{"formula": "diamond cubic Si", "case": "Ga–Zn defect pair (Ga_Si–Zn_Si), charge 0, spin 1/2, about Cs symmetry, nucleus: Si with 4 Si at 2.36 to 2.37 Å, 3.82 Å from the atom with the most spin, mean of 2 alike", "xc": "HSE", "remark": "probably depends on the cell's size; the isotropic part lacks core polarization", "principal ²⁹Si hyperfine value (smallest in size) [MHz]": -2.41, "principal ²⁹Si hyperfine value (middle in size) [MHz]": -2.57, "principal ²⁹Si hyperfine value (largest in size) [MHz]": -11.5}
{"formula": "4H-SiC", "case": "F–N defect pair (F_C–N_C), 4H polytype, charge +1, spin 1/2, on the hexagonal site of C and the quasi-cubic site of C, about C1 symmetry, nucleus: Si with 3 C at 1.86 to 1.90 Å, with the most spin", "xc": "HSE", "remark": "this charge is never the stable one; the isotropic part lacks core polarization", "principal ²⁹Si hyperfine value (smallest in size) [MHz]": -354, "principal ²⁹Si hyperfine value (middle in size) [MHz]": -357, "principal ²⁹Si hyperfine value (largest in size) [MHz]": -515}